K$_2$FeRuS$_6$ (space group R3m, no. 160); MS2 (remark: doubtful: it includes the strain energy of another functional's geometry); E$_{mix}$ (ref. KRuS$_3$ and KFeS$_3$, both R$\bar{3}$m) -1.988 meV atom⁻¹